Simulation summary

We ran Stillinger-Weber (force field) on Cd3ZnS4 in P-43m ((001) biaxial strain, ε = -0.5%) and found that its lowest zone-center optical phonon frequency (negative if imaginary) is 130.4 cm^-1.